DFT results

Crystal & Symmetry & System & Functional & Result \\
\hline
cubic V₆MnGa & Pm-3, no. 200 & - & r²SCAN+SOC & orbital moments (spins along a, V) -0.007 μB \\
orthorhombic Rb₂LiMnBr₅ & Cmc2₁, no. 36 & - & r²SCAN+U+rVV10 & energy above hull 21 meV/atom; density 3.78 g/cm³ \\
Li13P4N10Cl3 & Fm-3m & - & r2SCAN & electrons per atom (filled shells, P 3p) 1.4; band centre from the valence band top (filled shells, P 3p) -6.04 eV; electrons per atom (filled shells, N 2p) 4.6; band centre from the valence band top (filled shells, N 2p) -2.69 eV; electrons per atom (filled shells, Cl 3p) 5.7; band centre from the valence band top (filled shells, Cl 3p) -3.33 eV \\
trigonal NaAgInBr₆ & P312, no. 149 & - & HSE06 & sizes of the largest moments within atomic spheres (Ag) 0.27 μB; sizes of the largest moments within atomic spheres (Br) 0.10 μB \\
tetragonal Hf₂Fe₂Ir₂GaAl & P-4m2, no. 115 & 193Ir Mössbauer effect & r2SCAN & isomer shift against Ir metal (Ir) 0.64 mm/s \\
tetragonal LaRuGe & I4/mmm, no. 139 & - & r2SCAN & mean Bader charge (La) 1.38 e; mean Bader charge (Ru) -0.64 e; mean Bader charge (Ge) -0.74 e \\
PtGe3P2 & P1 & - & r2SCAN & mean Bader basin volume (Pt) 21.2 Å³; mean Bader basin volume (Ge) 16.6 Å³; mean Bader basin volume (P) 20.1 Å³ \\
hexagonal MnFe₃ & P6₃/mmc, no. 194 & - & r2SCAN & field gradient Vzz (Mn) -0.66 ×10²¹ V/m²; field gradient's asymmetry (Mn) 0.00; quadrupole coupling size (Mn) 5.24 MHz; highest NQR line (Mn) 1.57 MHz; field gradient Vzz (Fe) -2.40 ×10²¹ V/m²; field gradient's asymmetry (Fe) 0.67 \\